{"formula": "tetragonal zinc orthosilicate", "sg": "No. 122", "case": "under biaxial strain of +1.5% in the (001) plane", "xc": "r²SCAN", "strain energy per atom [meV atom⁻¹]": 2.216, "mean in-plane normal stress in the tension-positive convention [GPa]": 2.231}
{"formula": "Pt3Ni3Al2", "sg": "Pmmm", "case": "+1.6% biaxial strain in the (001) plane", "xc": "EAM (force field)", "strain energy per atom [meV atom⁻¹]": 3.054, "mean in-plane normal stress in the tension-positive convention [GPa]": 2.210}
{"formula": "tetragonal Ga₂AlPAs₂", "sg": "No. 119", "case": "under biaxial strain of -1.2% in the (100) plane", "xc": "PET-OMAD-S (machine-learned potential)", "strain energy per atom [meV atom⁻¹]": 2.896, "mean in-plane normal stress in the tension-positive convention [GPa]": -1.778}
{"formula": "tetragonal V₄Zn₅", "sg": "No. 139", "case": "+1.6% (001) biaxial strain, out-of-plane dimension fixed", "xc": "MACE-MPA-0 (machine-learned potential)", "strain energy per atom [meV atom⁻¹]": 5.522, "mean in-plane normal stress in the tension-positive convention [GPa]": 3.810}
{"formula": "tetragonal Ba₃ZrTi₂O₉", "sg": "No. 123", "case": "+1% (001) biaxial strain, out-of-plane dimension fixed", "xc": "PET-MAD-S 1.6 (machine-learned potential)", "strain energy per atom [meV atom⁻¹]": 3.239, "mean in-plane normal stress in the tension-positive convention [GPa]": 3.752}
{"formula": "TiO2", "sg": "P3121", "case": "+0.75% uniaxial strain along [0001]", "xc": "LDA", "remark": "doubtful: it includes the strain energy of another functional's geometry", "strain energy per atom [meV atom⁻¹]": 0.807}
{"formula": "Ag2In2SeTe3", "sg": "C2", "case": "-1.2% biaxial strain in the (001) plane", "xc": "PET-MAD-S 1.6+D3(BJ) (machine-learned potential)", "strain energy per atom [meV atom⁻¹]": 1.258, "mean in-plane normal stress in the tension-positive convention [GPa]": -0.514}
{"formula": "2H-tungsten(IV) selenide", "case": "under biaxial strain of -2.25% in the (0001) plane", "xc": "PET-MAD-S 1.6+D3(BJ) (machine-learned potential)", "strain energy per atom [meV atom⁻¹]": 15.12, "mean in-plane normal stress in the tension-positive convention [GPa]": -5.282}